{"compound": "amorphous indium zinc oxide with an atomic In:Zn ratio of 1:5", "system": "Zn atom (bonded to 4 O; 3.08 Å from the defect) at an O vacancy with one H 4.0 Å away (charge -1; as H on metal; the missing O was bonded to 4 Zn; the metals nearest to the vacant site are In at 1.9 Å, Zn at 2.0 Å, Zn at 2.0 Å, Zn at 2.0 Å and In at 3.2 Å)", "method": "r²SCAN", "remark": "such values missed their lab check; a learned potential made the glass; it may ionize in a larger cell; metals trap two of the electrons, and in HSE06 such forms are almost never as stable as charge +1", "⁶⁷Zn NQCC (C_Q) [MHz]": -26.8, "ηQ": 0.42}